Pd12AlCd3 (Im-3m) by PBEsol => density of states within about 0.4 eV of the Fermi energy 0.862 states/eV per atom, mixing enthalpy with respect to Pm-3m Pd3Cd and Pm-3m Pd3Al 6.956 meV per atom